{"formula": "cubic V6RhGa", "sg": "Pm-3", "xc": "DFT-r2SCAN", "ω_p,min over all directions [eV]": 2.93, "largest plasma energy ħω_p along any direction [eV]": 2.93, "rms group velocity of electrons at the Fermi energy [10⁵ m/s]": 2.11, "resistivity–MFP product [10⁻¹⁶ Ω m²]": 13.6, "ρλ along the best axis [10⁻¹⁶ Ω m²]": 13.6, "resistivity times electron mean free path along the axis where the product is largest [10⁻¹⁶ Ω m²]": 13.6}
{"formula": "orthorhombic Y2AlSi2", "sg": "Immm", "xc": "DFT-PBE", "ω_p,min over all directions [eV]": 3.02, "largest plasma energy ħω_p along any direction [eV]": 5.01, "rms group velocity of electrons at the Fermi energy [10⁵ m/s]": 4.79, "resistivity–MFP product [10⁻¹⁶ Ω m²]": 16.7, "ρλ along the best axis [10⁻¹⁶ Ω m²]": 11.1, "resistivity times electron mean free path along the axis where the product is largest [10⁻¹⁶ Ω m²]": 25.6}
{"formula": "orthorhombic Nb5B8F2", "sg": "Immm", "xc": "DFT-r2SCAN", "ω_p,min over all directions [eV]": 0.52, "largest plasma energy ħω_p along any direction [eV]": 6.45, "rms group velocity of electrons at the Fermi energy [10⁵ m/s]": 5.73, "resistivity–MFP product [10⁻¹⁶ Ω m²]": 12.3, "ρλ along the best axis [10⁻¹⁶ Ω m²]": 7.3, "resistivity times electron mean free path along the axis where the product is largest [10⁻¹⁶ Ω m²]": 655.6}
{"formula": "rhombohedral Ni3P", "sg": "R3", "xc": "DFT-PBEsol", "ω_p,min over all directions [eV]": 2.18, "largest plasma energy ħω_p along any direction [eV]": 2.32, "rms group velocity of electrons at the Fermi energy [10⁵ m/s]": 1.89, "resistivity–MFP product [10⁻¹⁶ Ω m²]": 19.3, "ρλ along the best axis [10⁻¹⁶ Ω m²]": 18.9, "resistivity times electron mean free path along the axis where the product is largest [10⁻¹⁶ Ω m²]": 20.1}
{"formula": "monoclinic BaAu2Bi2", "sg": "P21/m", "xc": "DFT-PBE", "ω_p,min over all directions [eV]": 1.64, "largest plasma energy ħω_p along any direction [eV]": 4.13, "rms group velocity of electrons at the Fermi energy [10⁵ m/s]": 6.08, "resistivity–MFP product [10⁻¹⁶ Ω m²]": 27.3, "ρλ along the best axis [10⁻¹⁶ Ω m²]": 19.7, "resistivity times electron mean free path along the axis where the product is largest [10⁻¹⁶ Ω m²]": 82.5}
{"formula": "hexagonal YVGe3", "sg": "P63/mmc", "xc": "DFT-PBE", "ω_p,min over all directions [eV]": 2.44, "largest plasma energy ħω_p along any direction [eV]": 2.80, "rms group velocity of electrons at the Fermi energy [10⁵ m/s]": 3.63, "resistivity–MFP product [10⁻¹⁶ Ω m²]": 29.3, "ρλ along the best axis [10⁻¹⁶ Ω m²]": 24.4, "resistivity times electron mean free path along the axis where the product is largest [10⁻¹⁶ Ω m²]": 32.6}
{"formula": "orthorhombic TiGa2", "sg": "Cmmm", "xc": "DFT-r2SCAN", "ω_p,min over all directions [eV]": 3.14, "largest plasma energy ħω_p along any direction [eV]": 4.07, "rms group velocity of electrons at the Fermi energy [10⁵ m/s]": 4.88, "resistivity–MFP product [10⁻¹⁶ Ω m²]": 17.7, "ρλ along the best axis [10⁻¹⁶ Ω m²]": 14.2, "resistivity times electron mean free path along the axis where the product is largest [10⁻¹⁶ Ω m²]": 25.6}
{"formula": "tetragonal Pt5PbGe", "sg": "P4/mmm", "xc": "DFT-r2SCAN", "ω_p,min over all directions [eV]": 2.40, "largest plasma energy ħω_p along any direction [eV]": 2.58, "rms group velocity of electrons at the Fermi energy [10⁵ m/s]": 5.74, "resistivity–MFP product [10⁻¹⁶ Ω m²]": 48.6, "ρλ along the best axis [10⁻¹⁶ Ω m²]": 48.3, "resistivity times electron mean free path along the axis where the product is largest [10⁻¹⁶ Ω m²]": 49.2}
{"formula": "Sc6ReSb2", "sg": "P-62m", "xc": "DFT-PBE", "ω_p,min over all directions [eV]": 1.54, "largest plasma energy ħω_p along any direction [eV]": 1.83, "rms group velocity of electrons at the Fermi energy [10⁵ m/s]": 2.19, "resistivity–MFP product [10⁻¹⁶ Ω m²]": 43.3, "ρλ along the best axis [10⁻¹⁶ Ω m²]": 33.9, "resistivity times electron mean free path along the axis where the product is largest [10⁻¹⁶ Ω m²]": 50.2}
{"formula": "rhombohedral Ca3Hg4Po", "sg": "R-3m", "xc": "DFT-PBEsol", "ω_p,min over all directions [eV]": 0.79, "largest plasma energy ħω_p along any direction [eV]": 3.56, "rms group velocity of electrons at the Fermi energy [10⁵ m/s]": 4.97, "resistivity–MFP product [10⁻¹⁶ Ω m²]": 33.4, "ρλ along the best axis [10⁻¹⁶ Ω m²]": 23.2, "resistivity times electron mean free path along the axis where the product is largest [10⁻¹⁶ Ω m²]": 277.7}
{"formula": "Zr3In", "sg": "I4/mmm", "xc": "DFT-r2SCAN", "ω_p,min over all directions [eV]": 2.29, "largest plasma energy ħω_p along any direction [eV]": 4.21, "rms group velocity of electrons at the Fermi energy [10⁵ m/s]": 3.69, "resistivity–MFP product [10⁻¹⁶ Ω m²]": 14.6, "ρλ along the best axis [10⁻¹⁶ Ω m²]": 11.4, "resistivity times electron mean free path along the axis where the product is largest [10⁻¹⁶ Ω m²]": 33.3}
{"formula": "Nb2BP", "sg": "P63/mmc", "xc": "DFT-PBE", "ω_p,min over all directions [eV]": 2.88, "largest plasma energy ħω_p along any direction [eV]": 4.16, "rms group velocity of electrons at the Fermi energy [10⁵ m/s]": 4.48, "resistivity–MFP product [10⁻¹⁶ Ω m²]": 20.7, "ρλ along the best axis [10⁻¹⁶ Ω m²]": 14.8, "resistivity times electron mean free path along the axis where the product is largest [10⁻¹⁶ Ω m²]": 25.8}